| formula | space group | system | theory | remark | result |
|---|---|---|---|---|---|
| ScS3 | P21/m | - | r2SCAN+D3(BJ) | - | volume 17.3 A^3/atom |
| NbCu2 | P6/mmm | (11-20) surface, 8.5 Å film | mBEEF | - | computed E_gap 0.00 eV |
| monoclinic P₂WO₈ | C2/m | - | HSE06 | - | computed widest gap in the density of states around EF 3.619 eV; computed electronic gap between occupied and empty levels 3.619 eV |
| monoclinic Sn₂Ge₅C | Pm | V_Sn⁰ (next to 2 C), 32-atom cell | HSE06 | - | near-Fermi-level density of states (DOS, window half-width ≈ 0.4 eV) 0.180 states/eV per atom |
| hexagonal Ga₅BN₆ | P6̄2m | - | LDA | doubtful: it includes the strain energy of another functional's geometry | heat of formation -0.31 eV per atom |
| orthorhombic InGa₂AlAs₄ (indium gallium aluminum arsenide) | Amm2 | - | LDA | - | computed electronic gap between occupied and empty levels 0.190 eV |
| triclinic CrTiCN | P1̄ | - | PBEsol | - | near-Fermi-level density of states (DOS, window half-width ≈ 0.4 eV) 0.479 states/eV per atom; maximum site-projected spin moment 1.703 Bohr magnetons |
| SmAu2Si2 | I4/mmm | (100) surface, 6.4 Å film | PBEsol | - | ⟨dNN⟩ 2.582 angstrom; z_max − z_min of the slab's atomic positions 4.567 angstrom; minimum atomic pair distance r_min 2.373 angstrom |
| rhombohedral Fe₃PtNi₄ intermetallic | R3̄m | V_Pt⁰, 32-atom cell | HSE06 | doubtful: the run may have ended in a false, metastable or unconverged electronic or spin state | near-Fermi-level density of states (DOS, window half-width ≈ 0.4 eV) 0.327 states/eV per atom; spin polarization around the Fermi energy -36.85 %; total magnetic moment per cell 52.63 Bohr magnetons; maximum site-projected spin moment 3.326 Bohr magnetons |
| tetragonal Li₂CdSiSe₄ | I4̄2m | - | PET-OMAD-S (machine-learned potential) | - | C44 15.60 GPa; ν_VRH 0.321; speed of sound (longitudinal, polycrystalline) 3.689 km/s; transverse wave speed cT in a polycrystalline solid 1.895 km/s; Debye temperature (elastic) 220.9 K |
| orthorhombic Hf₃TaN₄ (hafnium tantalum nitride) | Pmm2 | Ti_Hf (site 2 of 3), 1 in 12 | r²SCAN | - | near-Fermi-level density of states (DOS, window half-width ≈ 0.4 eV) 0.322 states/eV per atom |
| Mg6MnGa2 | P-62m | (10-10) surface, 20.8 Å film | MS1 | not the ground state; doubtful: it includes the strain energy of another functional's geometry | surface energy γ 0.73 J/m^2 |
| monoclinic Sr₂Pb₄I₅Br₇ | Pm | - | DD-r2SCANH | - | computed E_gap 3.86 eV |
| trigonal ZrTaC₂ (zirconium tantalum carbide) | P3m1 | V_C⁰ (site 3 of 6), 36-atom cell | r2SCAN+SOC | - | near-Fermi-level density of states (DOS, window half-width ≈ 0.4 eV) 0.228 states/eV per atom |
| orthorhombic NbSi₂C₃(010) surface | Imm2 | 9.7 Å film | r²SCAN | - | near-Fermi-level density of states (DOS, window half-width ≈ 0.2 eV) 0.252 states/eV per atom |
| trigonal InGa₄Al₃Se₈ (indium gallium aluminum selenide) | P3m1 | Zn_Al (site 1 of 3), 1 in 12 | r2SCAN+D3(BJ) | doubtful: the moment doesn't fit the electron count, so bands are partly filled on this k-mesh | computed widest gap in the density of states around EF 1.125 eV; computed electronic gap between occupied and empty levels 0.000 eV |